optB86b-vdW run on bilayer of WSiGeN4 (N-Ge-N-W-N-Si-N from the bottom) on MoSi2N4 in AbBcBbA CaAbAaC stacking, bottom-up stacking notation, uppercase anions, strained into a commensurate 1×1 cell (remark: not checked against measurements) finished: energy relative to AbBcBbA BcCaCcB stacking = 4.76 meV per unit cell, d_int (distance between the layers' facing atomic planes) = 2.951 angstrom, change in electrostatic potential from the bottom vacuum to the top vacuum = 454.8 mV, wavenumber of the rigid-layer shear mode = 15.3 cm⁻¹, interlayer breathing mode frequency in the rigid-layer approximation = 29.2 cm⁻¹
optB86b-vdW run on bilayer of MoSiGeN4 (N-Si-N-Mo-N-Ge-N from the bottom) in AbBcBbA AbBcBbA stacking, stacking listed bottom to top, anions in uppercase (remark: not checked against measurements) finished: energy relative to AbBcBbA BcCaCcB stacking = 60.17 meV per unit cell, d_int (distance between the layers' facing atomic planes) = 3.439 angstrom, change in electrostatic potential from the bottom vacuum to the top vacuum = -1038.6 mV